DFT results

crystal & symmetry & case & method & remark & result \\
\hline
Al3Zr & Pm-3m & 0.2 at.% excess Al & PBEsol + transition-state theory with r²SCAN vibrations & the same calculation in r2SCAN missed its lab check on diffusion in compounds; a lower path may exist & local Arrhenius slope at 300 °C, as an activation energy, of the net-transport (not tracer) diffusivity of Al 1.90 eV; log10 of the mass-transport (non-tracer) diffusion coefficient of Al in cm²/s at 100 °C -27.1; log10 of the mass-transport (non-tracer) diffusion coefficient of Al in cm²/s at 300 °C -18.1; log10 of the mass-transport (non-tracer) diffusion coefficient of Al in cm²/s at 400 °C -15.7 \\
orthorhombic Al$_{2}$Ti & #65 & off-stoichiometric with 0.2 at% extra Al, axes chosen so that a < b & PBEsol + transition-state theory with r²SCAN vibrations & the same calculation in r2SCAN missed its lab check on diffusion in compounds; may not be converged with the cell's size; a lower path may exist & local Arrhenius slope at 300 °C, as an activation energy, of the net-transport (not tracer) diffusivity of Al in the b direction 3.03 eV; base-10 logarithm of the net-transport diffusion coefficient of aluminum along [010], as distinct from its tracer value, in cm²/s at 100 °C -44.7; base-10 logarithm of the net-transport diffusion coefficient of aluminum along [010], as distinct from its tracer value, in cm²/s at 300 °C -30.5; base-10 logarithm of the net-transport diffusion coefficient of aluminum along [010], as distinct from its tracer value, in cm²/s at 400 °C -26.5 \\
Ni5Al3 & Cmmm & stoichiometric crystal, with the a axis shorter than b & RPBE + transition-state theory with r²SCAN vibrations & the same calculation in r2SCAN missed its lab check on diffusion in compounds; a lower path may exist & local Arrhenius slope at 300 °C, as an activation energy, of the net-transport (not tracer) diffusivity of Al in the b direction 3.28 eV; base-10 logarithm of the net-transport diffusion coefficient of aluminum along [010], as distinct from its tracer value, in cm²/s at 100 °C -44.0; base-10 logarithm of the net-transport diffusion coefficient of aluminum along [010], as distinct from its tracer value, in cm²/s at 300 °C -28.6; base-10 logarithm of the net-transport diffusion coefficient of aluminum along [010], as distinct from its tracer value, in cm²/s at 400 °C -24.3 \\
cubic Al$_{2}$Ca & #227 & ideal stoichiometry & PBEsol + transition-state theory with r²SCAN vibrations & the same calculation in r2SCAN missed its lab check on diffusion in compounds; a lower path may exist & local Arrhenius slope at 300 °C, as an activation energy, of the net-transport (not tracer) diffusivity of Al 2.09 eV; log10 of the mass-transport (non-tracer) diffusion coefficient of Al in cm²/s at 100 °C -29.0; log10 of the mass-transport (non-tracer) diffusion coefficient of Al in cm²/s at 300 °C -19.1; log10 of the mass-transport (non-tracer) diffusion coefficient of Al in cm²/s at 400 °C -16.4 \\
cubic scandium trialuminide (Al$_{3}$Sc) & #221 & Al-rich by 0.2 at.% & r²SCAN + transition-state theory with r²SCAN vibrations & this method missed its lab check on diffusion in compounds; a lower path may exist & local Arrhenius slope at 300 °C, as an activation energy, of the net-transport (not tracer) diffusivity of Al 2.74 eV; log10 of the mass-transport (non-tracer) diffusion coefficient of Al in cm²/s at 100 °C -37.5; log10 of the mass-transport (non-tracer) diffusion coefficient of Al in cm²/s at 300 °C -24.6; log10 of the mass-transport (non-tracer) diffusion coefficient of Al in cm²/s at 400 °C -21.0; diffusion prefactor D$_{0}$ for net transport of aluminum, not tracer 0.3 cm²/s; activation volume ΔV* of the net-transport diffusion coefficient of Al (not the tracer coefficient) 0.97 atomic volumes \\
cubic rhodium aluminide (RhAl) & #221 & ideal stoichiometry & r²SCAN + transition-state theory with r²SCAN vibrations & this method missed its lab check on diffusion in compounds; a lower path may exist & local Arrhenius slope at 300 °C, as an activation energy, of the net-transport (not tracer) diffusivity of Al 3.05 eV; log10 of the mass-transport (non-tracer) diffusion coefficient of Al in cm²/s at 100 °C -43.6; log10 of the mass-transport (non-tracer) diffusion coefficient of Al in cm²/s at 300 °C -29.2; log10 of the mass-transport (non-tracer) diffusion coefficient of Al in cm²/s at 400 °C -25.2; diffusion prefactor D$_{0}$ for net transport of aluminum, not tracer 0.004 cm²/s; activation volume ΔV* of the net-transport diffusion coefficient of Al (not the tracer coefficient) 1.12 atomic volumes \\
Ru2Al3 & I4/mmm & 0.2 at.% excess Al & RPBE + transition-state theory with r²SCAN vibrations & the same calculation in r2SCAN missed its lab check on diffusion in compounds; uses lower magnetic states in which it wasn't relaxed; a lower path may exist & E$_{a}$(Al, ∥ c, 300 °C) for net transport, non-tracer 3.34 eV; log10 D_Al (cm²/s) at 100 °C, ∥ c, net transport, not tracer -49.1; log10 D_Al (cm²/s) at 300 °C, ∥ c, net transport, not tracer -33.4; log10 D_Al (cm²/s) at 400 °C, ∥ c, net transport, not tracer -29.0 \\
cubic ScAl & #221 & Sc-rich by 0.2 at.% & RPBE + transition-state theory with r²SCAN vibrations & the same calculation in r2SCAN missed its lab check on diffusion in compounds; a lower path may exist & local Arrhenius slope at 300 °C, as an activation energy, of the net-transport (not tracer) diffusivity of Al 2.15 eV; log10 of the mass-transport (non-tracer) diffusion coefficient of Al in cm²/s at 100 °C -30.0; log10 of the mass-transport (non-tracer) diffusion coefficient of Al in cm²/s at 300 °C -20.1; log10 of the mass-transport (non-tracer) diffusion coefficient of Al in cm²/s at 400 °C -17.3 \\
Al4Ca & I4/mmm & 0.2 at.% excess Al & RPBE + transition-state theory with r²SCAN vibrations & the same calculation in r2SCAN missed its lab check on diffusion in compounds; a lower path may exist & E$_{a}$(Al, ∥ c, 300 °C) for net transport, non-tracer 0.91 eV; log10 D_Al (cm²/s) at 100 °C, ∥ c, net transport, not tracer -14.6; log10 D_Al (cm²/s) at 300 °C, ∥ c, net transport, not tracer -10.3; log10 D_Al (cm²/s) at 400 °C, ∥ c, net transport, not tracer -9.1 \\
AuAl & P21/m & stoichiometric crystal, cell with β = 92° & RPBE + transition-state theory with r²SCAN vibrations & the same calculation in r2SCAN missed its lab check on diffusion in compounds; a lower path may exist & local Arrhenius slope at 300 °C, as an activation energy, of the net-transport (not tracer) diffusivity of Al in the b direction 1.31 eV; base-10 logarithm of the net-transport diffusion coefficient of aluminum along [010], as distinct from its tracer value, in cm²/s at 100 °C -18.7; base-10 logarithm of the net-transport diffusion coefficient of aluminum along [010], as distinct from its tracer value, in cm²/s at 300 °C -12.6; base-10 logarithm of the net-transport diffusion coefficient of aluminum along [010], as distinct from its tracer value, in cm²/s at 400 °C -10.9 \\
hexagonal Zr$_{4}$Al$_{3}$ & #191 & Al-rich by 0.2 at.% & RPBE + transition-state theory with r²SCAN vibrations & the same calculation in r2SCAN missed its lab check on diffusion in compounds; leaves out a mechanism that could be faster; a lower path may exist & E$_{a}$(Al, ∥ c, 300 °C) for net transport, non-tracer 4.15 eV; log10 D_Al (cm²/s) at 100 °C, ∥ c, net transport, not tracer -56.4; log10 D_Al (cm²/s) at 300 °C, ∥ c, net transport, not tracer -36.8; log10 D_Al (cm²/s) at 400 °C, ∥ c, net transport, not tracer -31.4 \\
orthorhombic Al$_{3}$Ni & #62 & Al-rich by 0.2 at.% & RPBE + transition-state theory with r²SCAN vibrations & the same calculation in r2SCAN missed its lab check on diffusion in compounds; leaves out a mechanism that could be faster; a lower path may exist & local Arrhenius slope at 300 °C, as an activation energy, of the net-transport (not tracer) diffusivity of Al in the a direction 2.20 eV; base-10 logarithm of the net-transport diffusion coefficient of aluminum along [100], as distinct from its tracer value, in cm²/s at 100 °C -29.8; base-10 logarithm of the net-transport diffusion coefficient of aluminum along [100], as distinct from its tracer value, in cm²/s at 300 °C -19.4; base-10 logarithm of the net-transport diffusion coefficient of aluminum along [100], as distinct from its tracer value, in cm²/s at 400 °C -16.6 \\
cubic Al$_{2}$Sc & #227 & ideal stoichiometry & PBEsol + transition-state theory with r²SCAN vibrations & the same calculation in r2SCAN missed its lab check on diffusion in compounds; a lower path may exist & local Arrhenius slope at 300 °C, as an activation energy, of the net-transport (not tracer) diffusivity of Al 1.98 eV; log10 of the mass-transport (non-tracer) diffusion coefficient of Al in cm²/s at 100 °C -27.9; log10 of the mass-transport (non-tracer) diffusion coefficient of Al in cm²/s at 300 °C -18.6; log10 of the mass-transport (non-tracer) diffusion coefficient of Al in cm²/s at 400 °C -16.0 \\
orthorhombic Cu$_{3}$Al & #59 & exact stoichiometry, axes chosen so that b > a & RPBE + transition-state theory with r²SCAN vibrations & the same calculation in r2SCAN missed its lab check on diffusion in compounds; leaves out a mechanism that could be faster; a lower path may exist & E$_{a}$(Al, ∥ c, 300 °C) for net transport, non-tracer 1.88 eV; log10 D_Al (cm²/s) at 100 °C, ∥ c, net transport, not tracer -27.1; log10 D_Al (cm²/s) at 300 °C, ∥ c, net transport, not tracer -18.2; log10 D_Al (cm²/s) at 400 °C, ∥ c, net transport, not tracer -15.7 \\
tetragonal titanium trialuminide (Al$_{3}$Ti) & #139 & tetragonal D0_22, Ti excess of 0.2 at.% & RPBE + transition-state theory with r²SCAN vibrations & the same calculation in r2SCAN missed its lab check on diffusion in compounds; a lower path may exist & E$_{a}$(Al, ∥ c, 300 °C) for net transport, non-tracer 2.95 eV; log10 D_Al (cm²/s) at 100 °C, ∥ c, net transport, not tracer -40.9; log10 D_Al (cm²/s) at 300 °C, ∥ c, net transport, not tracer -27.0; log10 D_Al (cm²/s) at 400 °C, ∥ c, net transport, not tracer -23.2 \\
trigonal Pt$_{2}$Al$_{3}$ & #164 & Al-rich by 0.2 at.% & PBEsol + transition-state theory with r²SCAN vibrations & the same calculation in r2SCAN missed its lab check on diffusion in compounds; a lower path may exist & Arrhenius activation energy of the basal-plane mass-transport diffusion coefficient of Al (not the tracer coefficient) at 300 °C 1.57 eV; common logarithm of the basal-plane net-transport diffusivity (not the tracer value) of aluminum in cm²/s at 100 °C -23.6; common logarithm of the basal-plane net-transport diffusivity (not the tracer value) of aluminum in cm²/s at 300 °C -16.2; common logarithm of the basal-plane net-transport diffusivity (not the tracer value) of aluminum in cm²/s at 400 °C -14.2 \\
monoclinic CuAl & #12 & Al excess of 0.2 at.%, monoclinic cell setting with β = 125° & RPBE + transition-state theory with r²SCAN vibrations & the same calculation in r2SCAN missed its lab check on diffusion in compounds; leaves out a mechanism that could be faster; a lower path may exist & local Arrhenius slope at 300 °C, as an activation energy, of the net-transport (not tracer) diffusivity of Al in the a direction 1.56 eV; base-10 logarithm of the net-transport diffusion coefficient of aluminum along [100], as distinct from its tracer value, in cm²/s at 100 °C -21.2; base-10 logarithm of the net-transport diffusion coefficient of aluminum along [100], as distinct from its tracer value, in cm²/s at 300 °C -15.2; base-10 logarithm of the net-transport diffusion coefficient of aluminum along [100], as distinct from its tracer value, in cm²/s at 400 °C -13.1 \\
cubic PdAl & #198 & ideal stoichiometry & RPBE + transition-state theory with r²SCAN vibrations & the same calculation in r2SCAN missed its lab check on diffusion in compounds & local Arrhenius slope at 300 °C, as an activation energy, of the net-transport (not tracer) diffusivity of Al 2.50 eV; log10 of the mass-transport (non-tracer) diffusion coefficient of Al in cm²/s at 100 °C -34.6; log10 of the mass-transport (non-tracer) diffusion coefficient of Al in cm²/s at 300 °C -22.8; log10 of the mass-transport (non-tracer) diffusion coefficient of Al in cm²/s at 400 °C -19.6 \\
tetragonal niobium trialuminide (Al$_{3}$Nb) & #139 & tetragonal D0_22, Nb excess of 0.2 at.% & r²SCAN + transition-state theory with r²SCAN vibrations & this method missed its lab check on diffusion in compounds; leaves out a mechanism that could be faster; a lower path may exist & Arrhenius activation energy of the basal-plane mass-transport diffusion coefficient of Al (not the tracer coefficient) at 300 °C 2.66 eV; common logarithm of the basal-plane net-transport diffusivity (not the tracer value) of aluminum in cm²/s at 100 °C -37.8; common logarithm of the basal-plane net-transport diffusivity (not the tracer value) of aluminum in cm²/s at 300 °C -25.2; common logarithm of the basal-plane net-transport diffusivity (not the tracer value) of aluminum in cm²/s at 400 °C -21.7; basal-plane Arrhenius prefactor of the net-transport diffusivity of Al, not tracer 0.02 cm²/s; activation volume for net-transport (non-tracer) diffusion of Al in the basal plane 0.86 atomic volumes \\
orthorhombic ZrAl & #63 & Al-rich by 0.2 at.% & r²SCAN + transition-state theory with r²SCAN vibrations & this method missed its lab check on diffusion in compounds; a lower path may exist & local Arrhenius slope at 300 °C, as an activation energy, of the net-transport (not tracer) diffusivity of Al in the a direction 2.52 eV; base-10 logarithm of the net-transport diffusion coefficient of aluminum along [100], as distinct from its tracer value, in cm²/s at 100 °C -36.4; base-10 logarithm of the net-transport diffusion coefficient of aluminum along [100], as distinct from its tracer value, in cm²/s at 300 °C -24.5; base-10 logarithm of the net-transport diffusion coefficient of aluminum along [100], as distinct from its tracer value, in cm²/s at 400 °C -21.2; pre-exponential term D$_{0}$ of Al diffusion along [100] (net transport, not tracer) 0.004 cm²/s; activation volume of the non-tracer, net-transport diffusivity of Al in the [100] direction 0.04 atomic volumes \\
trigonal Cu$_{2}$Al$_{3}$ & #164 & ideal stoichiometry & r²SCAN + transition-state theory with r²SCAN vibrations & this method missed its lab check on diffusion in compounds; a lower path may exist & E$_{a}$(Al, ∥ c, 300 °C) for net transport, non-tracer 1.29 eV; log10 D_Al (cm²/s) at 100 °C, ∥ c, net transport, not tracer -19.3; log10 D_Al (cm²/s) at 300 °C, ∥ c, net transport, not tracer -13.2; log10 D_Al (cm²/s) at 400 °C, ∥ c, net transport, not tracer -11.6; pre-exponential factor of the net-transport (non-tracer) diffusion coefficient of Al along the c axis 0.01 cm²/s; ΔV* for Al diffusion ∥ c (net transport, not tracer) 0.91 atomic volumes \\
cubic Al$_{3}$Li & #221 & Al-rich by 0.2 at.% & PBEsol + transition-state theory with r²SCAN vibrations & the same calculation in r2SCAN missed its lab check on diffusion in compounds; a lower path may exist & local Arrhenius slope at 300 °C, as an activation energy, of the net-transport (not tracer) diffusivity of Al 1.66 eV; log10 of the mass-transport (non-tracer) diffusion coefficient of Al in cm²/s at 100 °C -23.5; log10 of the mass-transport (non-tracer) diffusion coefficient of Al in cm²/s at 300 °C -15.7; log10 of the mass-transport (non-tracer) diffusion coefficient of Al in cm²/s at 400 °C -13.5 \\
cubic ruthenium monoaluminide (RuAl) & #221 & Ru-rich by 0.2 at.% & RPBE + transition-state theory with r²SCAN vibrations & the same calculation in r2SCAN missed its lab check on diffusion in compounds; uses lower magnetic states in which it wasn't relaxed; a lower path may exist & local Arrhenius slope at 300 °C, as an activation energy, of the net-transport (not tracer) diffusivity of Al 3.84 eV; log10 of the mass-transport (non-tracer) diffusion coefficient of Al in cm²/s at 100 °C -56.6; log10 of the mass-transport (non-tracer) diffusion coefficient of Al in cm²/s at 300 °C -38.6; log10 of the mass-transport (non-tracer) diffusion coefficient of Al in cm²/s at 400 °C -33.5 \\
tetragonal Os$_{2}$Al$_{3}$ & #139 & Os-rich by 0.2 at.% & RPBE + transition-state theory with r²SCAN vibrations & the same calculation in r2SCAN missed its lab check on diffusion in compounds; uses lower magnetic states in which it wasn't relaxed; a lower path may exist & E$_{a}$(Al, ∥ c, 300 °C) for net transport, non-tracer 3.61 eV; log10 D_Al (cm²/s) at 100 °C, ∥ c, net transport, not tracer -49.6; log10 D_Al (cm²/s) at 300 °C, ∥ c, net transport, not tracer -32.6; log10 D_Al (cm²/s) at 400 °C, ∥ c, net transport, not tracer -27.9 \\